Crystal & Symmetry & Case & Theory & Remark & Result \\
\hline
Ir5MgMo4 & P4/mmm & neutral vacant Ir site (Va_Ir) (site 3 of 3), supercell size: 40 atoms & r2SCAN meta-GGA & - & average DOS within approximately ±0.4 eV of the Fermi level 0.629 states/eV per atom \\
CMo2Si & P-6m2 & (11-20) surface plane, film 5.9 angstroms in thickness & HSE06 hybrid DFT & - & average DOS within approximately ±0.2 eV of the Fermi level 0.351 states/eV per atom \\
CrZnZr2 & P4/mmm & Cr-site Ti (Ti_Cr), 1-in-8 replacement & DFT (PBEsol) & - & energy of substitution -0.24 eV \\
Ba2GeLa2Si3 & Cm & - & MACE-MPA-0 (machine-learned potential) & - & K0 39 GPa \\
InRuScZr & P4mm & - & HSE06 hybrid DFT & - & calculated band gap 0.00 eV \\
AgPd7Al & Imm2 & - & MGGAC & - & average DOS within approximately ±0.4 eV of the Fermi level 0.795 states/eV per atom \\
Al2BaSi2 & I4/mmm & neutral vacant Si site (Va_Si), supercell size: 25 atoms & HSE06 hybrid DFT & - & average DOS within approximately ±0.4 eV of the Fermi level 0.273 states/eV per atom \\
Ca3PtZn8 & R-3m & neutral vacant Ca site (Va_Ca) (16-fold site), supercell size: 48 atoms & HISS & - & average DOS within approximately ±0.4 eV of the Fermi level 0.325 states/eV per atom \\
AlLaZn & C2/m & (001) surface plane, film 10.9 angstroms in thickness & MACE-MPA-0 (machine-learned potential) & - & γ_surf 0.69 J m⁻² \\
Bi2IrSc4 & I4/mcm & (101) surface plane, film 12.3 angstroms in thickness & DFT (PBEsol) & - & γ_surf 1.26 J m⁻² \\
WMo2Se3Te3 & - & neutral Te-on-Se antisite (next to 3 Mo) in a sheet, 27-atom cell & DFT-LDA & doubtful & ionisation energy 5.15 eV \\
Ga3Ni2Ru & P4/mmm & (101) surface plane, film 8.4 angstroms in thickness & r2SCAN meta-GGA & - & γ_surf 1.96 J m⁻² \\
L12 Ag3In & - & (311) surface plane, film 6.2 angstroms in thickness & r2SCAN meta-GGA & - & γ_surf 0.91 J m⁻² \\
Ba2F6Ni & P-3m1 & - & HSE12s & - & calculated band gap 8.52 eV \\
platinum disulfide & - & neutral antisite Pt on the S sublattice (Pt_S) in a sheet, supercell size: 36 atoms & r2SCAN meta-GGA & doubtful & ionisation energy 6.39 eV \\
Ga3NPSb & C2 & Se substituting for Sb, 1 in 5 & HSE06 hybrid DFT & - & average DOS within approximately ±0.4 eV of the Fermi level 0.109 states/eV per atom \\
CuLaO3 & R-3c & Cu-site Sb (Sb_Cu), 1-in-8 replacement & DFT-LDA & doubtful: it includes the strain energy of another functional's geometry & energy of substitution -2.87 eV \\
AgCaPdZn & R3m & - & DFT (PBEsol) & - & K0 55 GPa \\
Co2NiPd & P-6m2 & - & r2SCAN+SOC & - & net spin moment 1.21 μB per atom \\
CoMoV2 & Fm-3m & - & PBEsol+DMFT & - & max. long-lived d moment (PM state) 0.455 μB; maximum short-time (τ = 0) d-shell moment 1.853 μB \\
AsGaInN & Pmc21 & - & r2SCANh & - & calculated largest energy gap near the Fermi level 0.464 eV; calculated energy of the lowest unoccupied state relative to the highest occupied state 0.464 eV \\
Al2CoFe & I41/amd & - & WC & - & average DOS within approximately ±0.4 eV of the Fermi level 0.796 states/eV per atom; spin polarization near EF -31.78 %; highest spin moment of any atom 0.437 μB \\
Ag4AlSc5 & P4/mmm & (110) surface plane, film 9.6 angstroms in thickness & HSE12 & - & calculated band gap 0.00 eV \\
CoMoNi2Si4W & Cm & - & HSE06 hybrid DFT & - & volume per atom 13.8 Å^3/atom \\